Computed values

We ran r²SCAN on SnY4GeSe2 (space group P2/m) and found that its formation energy per atom is -1.54 eV/atom. When Ru3Ni2Cu (space group P3m1) is calculated with SCAN (remark: doubtful: it includes the strain energy of another functional's geometry), the formation energy per atom is 0.17 eV/atom.